At the r2SCAN meta-GGA level, the (100) tetragonal HfO$_{2}$ surface (film 10.8 angstroms in thickness) shows an EA of 1.83 eV. Experiment gives HfO2 (phase not stated) an electron affinity of 2.7 eV.